Calculated properties

Na2Nb3O6 in P63/mcm; r2SCAN; magnetization M: 0.00 μB/atom
Nb2Mo2MnBeAlSi in P4/mbm; r2SCAN; magnetization M: 0.00 μB/atom
trigonal V4Mg2B9 in P-3m1, No. 164; r2SCAN; magnetization M: 0.00 μB/atom
cubic OsMn in Pm-3m, No. 221; r2SCAN; magnetization M: 1.51 μB/atom